[r2SCAN meta-GGA] Sr2Hf3S8 (space group C2/m), P-on-S substitution (P_S) (site 2 of 3), 1 out of 16: net spin moment of the cell = 1 μB, largest spin moment on one atom = 0.500 μB